First-principles data

compound; case; method; remark; slab energy in excess of the bulk crystal divided by the total area of both surfaces [J/m2]; ΔE vs. bulk monoclinic (P21/c) [meV per cation]; vacuum level on the side the polarization points toward minus that on the opposite side [eV]
a free-standing (111) film of 8 cation layers cut from rhombohedral (R3) HfO2; indexed on a 5.1 × 5.1 × 5.1 Å cell, bare, faces named by its polarization as cut; r2SCAN+rVV10; "not checked against measurements; the film left that phase as it relaxed, and what it became depends on the search"; 1.102; 378.6; -3.69